First-principles data

Ag2GeO3 (space group P212121); r²SCAN + SOC; valence spin splitting 2 meV; conduction spin splitting 0.00 meV
Ti6CoGa2 (space group P-62m); r2SCAN meta-GGA (remark: metallic, and in good metals electrons carry most of the heat); bulk over shear modulus 1.96; longitudinal sound speed 6.15 km/s; transverse sound speed 3.39 km/s; mean sound speed 3.78 km/s; Debye temperature 448 K; minimum lattice thermal conductivity 1.1 W/(m K)
Rb2VO(P2O7) (space group Pnma); r²SCAN+U; electron mass (along c) 12 m_e; electron mass (along b) 14 m_e; electron mass (along a) 24 m_e
Ni2RhZnN (space group P4/mmm); r2SCAN meta-GGA; interband ε2 (3 eV) 6.3; interband ε2 (5 eV) 9.0
BaSn3Te4 (space group Cmmm); r²SCAN+rVV10; elastic constant (C44) 10.0 GPa; elastic constant (C55) 54.4 GPa; elastic constant (C66) 10.2 GPa
Li2Ag2Al (space group C2/m); r2SCAN meta-GGA; nearest neighbours (Ag–Al) 2.70 Å; nearest neighbours (Li–Ag) 2.71 Å
Mg2Al5 (space group C2/c); r2SCAN meta-GGA; electrons per atom (filled shells, Al 3p) 2.4; band centre from the Fermi level (filled shells, Al 3p) -3.88 eV
NaSrTlSn (space group F-43m); r2SCAN meta-GGA; theoretical band gap 0.25 eV
Na2DyBiSe4 (space group P2/m); r²SCAN+rVV10 shifted to the HSE06 gap; refractive index at long wavelengths 2.74; electronic permittivity 7.51; refractive index at 589 nm 3.05; birefringence at long wavelengths 0.210; birefringence at 589 nm 0.329; onset of direct absorption at 1 per μm 2.68 eV
CsTl2AgBr4 (space group Cmcm); r²SCAN+rVV10 shifted to the HSE06 gap; refractive index at long wavelengths 1.99; electronic permittivity 3.98; refractive index at 589 nm 2.07; birefringence at long wavelengths 0.003; birefringence at 589 nm 0.006; Abbe number 17
Rb2NpPuBr8 (space group P-1); HSE06 hybrid DFT; theoretical band gap 2.65 eV
ScPd3Sn (space group Cmcm); r2SCAN meta-GGA; permittivity at 633 nm (ε1) 1.7; permittivity at 633 nm (ε2) 14